Computed values

compound & space group & method & remark & result \\
\hline
scandium cobalt silicide (ScCo$_2$Si$_2$) & P4/nmm & r²SCAN & - & shear modulus 66 GPa; Young's modulus 176 GPa \\
rhenium beryllium boride (ReBeB) & Pnma & r²SCAN & - & bulk modulus 304 GPa \\
Y166 & P6/mmm & r²SCAN & the magnetic order is undecided & magnetic moment 1.60 μB per atom \\
thallium chromium titanium chloride (Tl$_2$CrTiCl$_6$) & C2/m & r²SCAN & - & volume 26.2 Å³ per atom \\
Ba3YRu2O9 & P63/mmc & r²SCAN & - & shear modulus 56 GPa; Young's modulus 146 GPa \\
Gd2CBr & P63/mmc & r²SCAN & - & magnetic moment 3.69 μB per atom \\
GdBiSe3 & Pnma & r2SCAN+rVV10 & - & share of Bi s in the valence edge 15 % \\
Eu(PF6)Cl & P63/mmc & r2SCAN+rVV10 & the magnetic order is undecided & largest atomic moment 6.82 μB; magnetisation 0.62 T; lead of parallel spins over the best other order 0.0 meV per magnetic atom \\